First-principles data

We ran HSE06-D3(BJ)//r2SCAN+rVV10 on the etch step *GaF2 + HF(g) → *GaF2-F + H (on 1 F) (HF splitting its H-F bond) on fluorinated β-Ga2O3(010), with 2.9 terminal F and 8.7 bridging F per nm² (at a site with one Ga that starts bonded to F at 1.75, F at 1.99, O at 1.87, O at 1.87 and O at 2.05 Å, 1.37 nm² cell) (remark: the surface is metastable, as it has a lower form) and found that its calculated gap of the thin slab with its surface states (before the step) is 4.51 eV, its highest occupied level of the slab (before the step, relative to vacuum) is -9.85 eV and its lowest unoccupied level of the slab (before the step, relative to vacuum) is -5.34 eV. We ran r2SCAN+rVV10 on the etch step (*Si)2(*SiF)CF + F2(g) → (*Si)(*SiF)CF2 + *SiF (F2 breaking the C-Si back bond; C in place of the reacting Si atom) on Si(100)-2×1 with the dangling bond of every dimer atom saturated by one F (1.18 nm² supercell) (remark: its k-points omit Γ, so the gap may be too wide) and found that its calculated gap of the thin slab with its surface states (before the step) is 1.37 eV and its calculated gap of the thin slab with its surface states (after the step, with any gaseous product gone) is 1.58 eV. We ran HSE06-D3(BJ)//r2SCAN+rVV10 on the reaction SiH4(g) → SiH3* + H* (dissociative adsorption; SiH3 goes to the Al adatom and H to the Al rest atom) at an adatom and the nearest rest atom (bare Al and bare Al) on clean (0001) face of AlN in the (2×2) aluminum-adatom phase (1.00 nm² surface cell) (remark: its k-points omit Γ, so the gap may be too wide) and found that its calculated gap of the thin slab with its surface states (before the step) is 1.88 eV, its highest occupied level of the slab (before the step, relative to vacuum) is -4.66 eV and its lowest unoccupied level of the slab (before the step, relative to vacuum) is -2.78 eV. We ran HSE06-D3(BJ)//r2SCAN+rVV10 on the etch step (*Ge)(*Si)GeCl2 + HCl(g) → (*Si)GeCl3 + *GeH (HCl breaking the Ge-Ge back bond; once the site has reacted with 1 Cl2) on (100) surface of Si0.5Ge0.5 in the 2×1 reconstruction with one Cl at each end of every dimer (at the Ge that starts bonded to Cl at 2.18, Cl at 2.27, Si at 2.44 and Ge at 2.52 Å, whose 2.52 Å bond breaks, 1.22 nm² cell) (remark: includes the strain of a crowded layer; its k-points omit Γ, so the gap may be too wide; one random arrangement of the alloy) and found that its calculated gap of the thin slab with its surface states (before the step) is 1.84 eV, its highest occupied level of the slab (before the step, relative to vacuum) is -6.57 eV, its lowest unoccupied level of the slab (before the step, relative to vacuum) is -4.72 eV, its calculated gap of the thin slab with its surface states (at the transition state) is 0.89 eV and its calculated gap of the thin slab with its surface states (with the products adsorbed) is 2.06 eV. When the etch step (*N)2(*NH)GeF + HF(g) + H2O(g) → (*N)2GeF2···*NH2 + H2O(g) (HF adding across the Ge-N back bond (to *NH), with H2O as the proton's relay; Ge in place of the reacting Si atom) on β-Si3N4(0001) with 6.0 NH2 and 6.0 NH per nm² (1.50 nm² cell) is calculated with HSE06-D3(BJ)//r2SCAN+rVV10, the calculated gap of the thin slab with its surface states (before the step) is 4.38 eV, the highest occupied level of the slab (before the step, relative to vacuum) is -5.09 eV, the lowest unoccupied level of the slab (before the step, relative to vacuum) is -0.70 eV, the calculated gap of the thin slab with its surface states (at the transition state) is 4.83 eV, the calculated gap of the thin slab with its surface states (after the step, with any gaseous product gone) is 4.40 eV and the highest occupied level of the slab (after the step, with any gaseous product gone, relative to vacuum) is -5.22 eV. We ran HSE06-D3(BJ)//r2SCAN+rVV10 on the etch step (*O)3Si(CH3) + HCl(g) → (*O)3SiCl + CH4(g) (HCl replacing CH3) on α-cristobalite SiO2(101) with 4.9 single silanols per nm² (1.63 nm² cell) and found that its calculated gap of the thin slab with its surface states (before the step) is 7.57 eV, its highest occupied level of the slab (before the step, relative to vacuum) is -8.83 eV, its lowest unoccupied level of the slab (before the step, relative to vacuum) is -1.27 eV, its calculated gap of the thin slab with its surface states (at the transition state) is 6.02 eV, its calculated gap of the thin slab with its surface states (after the step, with any gaseous product gone) is 7.47 eV and its highest occupied level of the slab (after the step, with any gaseous product gone, relative to vacuum) is -8.91 eV. When the etch step (*Ge)GeF3 + HF(g) → *GeH + GeF4(g) (HF breaking the last Ge-Ge back bond; once the site has reacted with 2 HF) on Ge(100)-(2×1), with one H on each dimer atom (1.28 nm² cell) is calculated with r2SCAN+rVV10 (remark: its k-points omit Γ, so the gap may be too wide; may include the relief of strain in an etched pit), the calculated gap of the thin slab with its surface states (after the step, with any gaseous product gone) is 1.51 eV. We ran HSE06-D3(BJ)//r2SCAN+rVV10 on the reaction O-GaCl2* + H2O → O-GaCl(OH)* + HCl (co-reactant's ligand exchange; following O-H* + GaCl3 → O-GaCl2* + HCl; the grafted Ga is bonded to one O and one OH of the surface) on amorphous InGaZnO4 with a surface OH density of 6.9 nm⁻² (1.16 nm² surface cell) (remark: one patch of a glass that a learned potential made) and found that its calculated gap of the thin slab with its surface states (before the step) is 3.31 eV, its highest occupied level of the slab (before the step, relative to vacuum) is -8.27 eV, its lowest unoccupied level of the slab (before the step, relative to vacuum) is -4.97 eV, its calculated gap of the thin slab with its surface states (at the transition state) is 3.24 eV, its calculated gap of the thin slab with its surface states (after the step, with any gaseous product gone) is 3.31 eV and its highest occupied level of the slab (after the step, with any gaseous product gone, relative to vacuum) is -7.94 eV.